First-principles data

Compound & Symmetry & System & Method & Remark & Result \\
\hline
reaction Mo((CH3)3CN)2Cl2* → Mo((CH3)3CN)Cl2* + (CH3)3CN* on Mo(110) & - & - & RPBE//rev-vdW-DF2 & the barrier may be far too high, as the path may not begin at the reactant's lowest pose; it probably has a faster way to split; further bonds break past the saddle & intrinsic activation energy of the surface step, from the adsorbed reactant 0.76 eV; E$_{TS}$ − E(gas-phase reactant) -1.57 eV \\
sinoite (Si$_2$N$_2$O) & - & hydrogen–carbon complex (H$_\text{i}$–C$_\text{N}$), defect charge of 0 & r²SCAN & such values missed their lab check & initial-state ΔE$_B$(N 1s) w.r.t. perfect crystal (one atom at r = 3.1 Å from defect center, higher-valued of 2 site types at this r) 0.20 eV; N 1s binding energy shift from the defect-free crystal in the initial-state approximation, for one atom 3.3 Å from the defect centre (lower value of 2 site types at this distance) -0.01 eV; initial-state ΔE$_B$(N 1s) w.r.t. perfect crystal (one atom at r = 3.3 Å from defect center, higher-valued of 2 site types at this r) 0.08 eV; initial-state ΔBE(O 1s) vs. defect-free crystal (single atom at r = 3.3 Å from defect center) 0.13 eV \\
methylated a-SiO$_2$ slab modeling SiOCH, bearing 2.8 Si-CH$_3$ groups and 1.4 OH groups per nm² & - & reaction OH* + APTES → C9H22NO3Si* + H2O (APTES = (3-aminopropyl)triethoxysilane), 10 Pa gas pressure, 1.45 nm² cell & transition-state theory on rev-vdW-DF2//r2SCAN+rVV10 & this method missed its lab check on sticking probabilities; one patch of a glass that a learned potential made; the slab may have a lower form; with estimated vibrations & log10 k$_{fwd}$ (k$_{fwd}$ in s⁻¹, adsorbed reactant) at 250 °C -3.0 \\
a-TiO$_2$ (4.1 OH/nm²) & - & ethanol adsorbed, in-plane cell area 1.46 nm² & r2SCAN+rVV10 & one patch of a glass that a learned potential made & dipole moment change per cell upon adsorption (positive end outward = positive) 0.46 e Å; adsorption-energy ZPE correction 0.08 eV; harmonic entropy change of adsorption, ΔS$_{ads}$(250 °C, 1 bar) -179 J/(mol K) \\
a-InGaZnO (In:Ga:Zn = 3:1:1) & - & O atom (bonded to 1 In and 2 Ga; 2.42 Å from the defect) at an O vacancy holding one H (charge -1; as H on metal; the missing O was bonded to 3 In and 1 Ga; nearest metals Ga at 1.7 Å, In at 2.4 Å, In at 2.6 Å, In at 2.9 Å and In at 3.4 Å) & r²SCAN & such values missed their lab check; a learned potential made the glass; it may ionize in a larger cell; metals trap two of the electrons, and in HSE06 such forms are almost never as stable as charge +1; includes a lasting rearrangement of the glass & C_Q (e²qQ/h) of ¹⁷O 4.91 MHz; electric field gradient asymmetry parameter 0.22 \\
surface step Ir(CH$_3$C(O)CC(CH$_3$)O)(CO)$_2$* → Ir(CO)$_2$* + CH$_3$C(O)CC(CH$_3$)O* on the Ir(111) surface & - & - & harmonic transition-state theory on rev-vdW-DF2 & this method missed its lab check on barriers & log₁₀ of the forward rate constant k$_f$ (s⁻¹) at 200 °C 8.7; log₁₀ of the forward rate constant k$_f$ (s⁻¹) at 300 °C 9.6; log₁₀ of the forward rate constant k$_f$ (s⁻¹) at 400 °C 10.2; log10 of the reverse rate constant in s⁻¹ at 300 °C, per site at unit coverages 9.6 \\
polar orthorhombic (Pca21) ZrO2 with Sr on 3.12% of the cation sites and compensating vacancies on 1.56% of the O sites & - & (001) film at -2% biaxial strain, one quasi-random Zr31SrO63 cell, uniform polarization reversal through the tetragonal structure & HSE06 on r2SCAN+rVV10 geometries & - & calculated energy gap (at the transition state) 5.28 eV \\
Hf-substituted perovskite SrTiO$_3$ (5 Hf on Ti sites per 8 formula units) & - & SQS, no configurational averaging, zero stress, space group: P1, pseudocubic axes: a ≤ b ≤ c & r2SCAN+rVV10 & not checked against measurements; the cell is polar, so this may be a frozen ferroelectric's response; omits the quantum motion that keeps real SrTiO3 non-polar; includes local shifts around the defects & ionic polarisation using formal charges 7.6 μC/cm2 \\
amorphous InGaZnO$_4$ & - & In atom (neighbours O at 2.12, 2.19, 2.19, 2.21 and 2.28 Å; H at 1.79 Å; nearest metal Ga at 2.96 Å; 1.79 Å from the defect) at interstitial H (charge -1; as H on metal; nearest metals In at 1.8 Å, In at 1.8 Å, Ga at 2.7 Å, Ga at 3.1 Å and In at 3.2 Å) & HSE06 on r2SCAN geometries & such values missed their lab check, which had only other elements; a learned potential made the glass; usually not the lowest form at this charge & quadrupole coupling constant C_Q of ¹¹⁵In -206 MHz; electric field gradient asymmetry parameter 0.66 \\
La-doped m-HfO$_2$ (P21/c), 12.5 cat% La, with 3.12% compensating O vacancies & - & stress-free, Hf$_{28}$La$_4$O$_{62}$ SQS supercell, one configuration & r²SCAN & not checked against measurements & energy relative to the polar orthorhombic Pca2_1 phase -18.7 meV per formula unit \\
NiSi & Pnma & free-standing 1.84 nm thick (010) film, 11 atomic layers, with 3.5 N atoms/nm² adsorbed in an ordered layer on the top face & PBEsol on rescaled r2SCAN geometries & not checked against measurements & E$_{ads}$ per N atom (vs. ½ N$_2$, negative = exothermic, ZPE excluded) -1.18 eV \\
a-InGaZnO (In:Ga:Zn = 2:2:1) & - & O atom (of a hydroxyl; neighbours Zn at 2.09 Å (which has 4 O), In at 2.16 Å (6 O), Zn at 2.18 Å (6 O); H at 0.977 Å; 0.98 Å from the defect) at interstitial H (charge +1; as a hydroxyl; nearest metals Zn at 2.4 Å, Zn at 2.6 Å, In at 2.7 Å, In at 2.7 Å and In at 2.8 Å) & r2SCAN ΔSCF & a learned potential made the glass; without the cell's charged background, about 0.2 eV higher per unit of positive charge & E$_B$(O 1s) − ⟨E$_B$(O 1s, defect-free film)⟩ 1.58 eV \\
the gas-phase dissociative ionization e⁻ + BClBr → BCl⁺ + Br + 2 e⁻ & - & - & PBE0-D3(BJ)//ωB97X-D3(BJ) & not checked against measurements & thermochemical threshold E$_{th}$(0 K) 12.72 eV \\
Cu & Fm$\bar{3}$m & interstitial B paired with Ta substituting for Cu, 108-site cell, d$_{pair}$ = 2.44 Å, 3 host neighbors in common, CN(B–Cu) = 6 & PBEsol on rescaled r2SCAN geometries & not checked against measurements; the lone B has another site of nearly the same energy & E$_b$ (positive if bound) 0.411 eV \\
wurtzite GaN co-doped with Zn (8.33% of cation sites) and Ti (8.33% of cation sites) & - & (0001) film, in-plane biaxial strain -2%, a single quasi-random Ga$_{40}$Zn$_4$Ti$_4$N$_{48}$ configuration & GGA-PBEsol & not checked against measurements & lattice parameter a 3.135 Å; c-axis length 5.245 Å \\
non-crystalline In-Ga oxide of metal composition In:Ga = 3:1 & - & Ga atom (bonded to 4 O; 2.77 Å from the defect) at an O vacancy holding two H (charge 0; as two H on metals; the missing O was bonded to 1 In and 2 Ga; nearest metals Ga at 1.9 Å, Ga at 2.0 Å, In at 2.3 Å, In at 3.2 Å and Ga at 3.2 Å) & HSE06 on r2SCAN geometries & such values missed their lab check; a learned potential made the glass & C_Q (e²qQ/h) of ⁷¹Ga 21.2 MHz \\
theta-Al$_2$O$_3$ & - & oxygen–aluminum divacancy (V$_\text{O}$–V$_\text{Al}$), charge 0, spin 1/2, on the Al site with 4 O at a mean 1.77 Å and the O site with 3 Al at a mean 1.83 Å, about Cs symmetry, nucleus: O with 4 Al at 1.81 to 2.03 Å, 2.61 Å from the atom with the most spin, mean of 2 alike & HSE & - & ¹⁷O principal hyperfine coupling constant (smallest in magnitude) -1.83 MHz; principal component of A(¹⁷O) with the second-largest magnitude -1.88 MHz; ¹⁷O principal hyperfine coupling constant (largest in magnitude) -18.4 MHz; A$_{iso}$^core(¹⁷O) 4.21 MHz \\
hydrogen-occupied oxygen vacancy (one H) in a-In-Ga-Zn-O, metal atomic ratio In:Ga:Zn = 3:2:1 & - & average over sites & r²SCAN & a learned potential made the glass; not checked against measurements; in r2SCAN it would probably ionise first at some sites & ΔE‡ of the lowest-barrier hop from H on metal to hydroxyl, defect charge +1 1.26 eV; minimum single-hop migration barrier of H among metal sites, q = +1 1.60 eV \\
gas-phase oxygen transfer Rh(acac) + N2O → RhO(acac) + N2 & - & acac: acetylacetonate & ωB97X-D3(BJ) & a ground state's spin is unsure & reaction entropy ΔS$_r$ (298 K, 1 bar) -1.4 J/(mol K); change in zero-point energy on reaction -6.2 kJ mol⁻¹ \\
monoclinic (P21/c) HfO2 with Er on 6.25% of the cation sites and compensating vacancies on 1.56% of the O sites & - & stress-free, one quasi-random Hf30Er2O63 cell & r2SCAN+rVV10 & not checked against measurements & shortest pseudocubic lattice parameter 5.126 Å; intermediate pseudocubic lattice parameter 5.187 Å; pseudocubic long-axis length 5.290 Å \\
Zr3Cu4Si4 & Immm & r2SCAN structure, axes a < b < c & HSE06 + Boltzmann transport with a constant mean free path & the same calculation in r2SCAN missed its lab check & ordinary Hall effect (OHE) coefficient in a weak a-axis magnetic field at 295 K (negative for electrons) -1.82 ×10⁻¹⁰ m³/C; low-field ordinary Hall constant at 295 K for a field applied along the b direction (positive if hole-like) 2.84 ×10⁻¹⁰ m³/C; ordinary Hall resistivity per unit field ρ$_H$/B at 295 K for weak B along c (negative for electron-like conduction) 6.96 ×10⁻¹⁰ m³/C; ordinary Hall coefficient R$_0$ in the weak-field limit at 295 K, averaged over directions (negative for electron-like carriers) 2.66 ×10⁻¹⁰ m³/C \\
bare 2×2-reconstructed Si(111) containing adatoms and rest atoms, following hydrogen adsorption to 3.9 × 10¹⁴ cm⁻² & - & reaction 1/2 H2(g) → H(surface), 1.53 nm² slab cell & RPBE//r2SCAN+rVV10 & r2SCAN+rVV10 missed its lab check on metals & mean ΔE$_{rxn}$ from zero up to this coverage -0.73 eV; mean reaction energy between 2.6 nm⁻² and this coverage -0.47 eV \\
dissociative electron attachment to gas-phase CFI$_2$ yielding CI$_2$⁻ + F & - & - & r2SCAN-D4//ωB97X-D3(BJ) & not checked against measurements & thermochemical threshold E$_{th}$(0 K) 2.10 eV \\
vacant O site near the boundary between Al$_2$O$_3$ and GaN(0001) & - & 1.1 Å into amorphous Al$_2$O$_3$ from interface 2 (N face, (000$\bar{1}$), of GaN), site bonded to 3 Al & HSE & one site in one model; the defect moves or rebonds away from this site & total spin moment in charge state -2 0.00 μ_B; smallest Al-Al interatomic distance across the vacant site (charge state -2) 2.99 Å \\